Simulation summary

When Ti4VGa5 (space group P4/mmm) is calculated with DFT-LDA, the computed band gap is 0.0 eV. When Pt4Ag (space group C2/m) is calculated with PET-OMAD-S (machine-learned potential), the volume is 15 Å³/atom.